Computed values

[optB88-vdW//rev-vdW-DF2] BHF on the (100) surface of rhodium (remark: the same calculation in rev-vdW-DF2 missed its lab check; some starts fell apart, so it may be short-lived): energy of formation from BH3(g), HF(g) and H2(g) = -2.40 eV